First-principles data

Within r²SCAN, a Ga atom (bonded to 4 O; 3.08 Å from the defect) at an O vacancy holding one H (charge +1; as H on metal; the missing O was bonded to 2 Ga and 1 Zn; nearest metals Ga at 1.9 Å, Zn at 2.7 Å, Ga at 3.1 Å, Zn at 3.2 Å and Ga at 3.3 Å) in a-InGaZnO<sub>4</sub> at a low density of 5.24 g/cm³ (remark: such values missed their lab check; a learned potential made the glass) is found to have a quadrupole coupling C_Q of ⁷¹Ga of -20.6 MHz and a field-gradient asymmetry η of 0.49.